1. gas-phase reaction Y(vinyl)3 → Y(vinyl)2 + vinyl: PBE0-D3(BJ) Y-C distance to the leaving ligand in the reactant 2.306 Å, total Wiberg-Mayer bond order to the leaving ligand 0.71, relaxed force constant of the bond that breaks 175 N/m, Bader charge on the leaving ligand in the reactant -0.68 e, electronic dissociation energy to unrelaxed fragments 373 kJ/mol